[r²SCAN] iron(III) vanadate-IV: enthalpy of formation = -2.13 eV per atom [experiment: FeVO4 (P-1): formation enthalpy = -277.72 kcal/mol, or -2.0072 eV/atom (298 K)]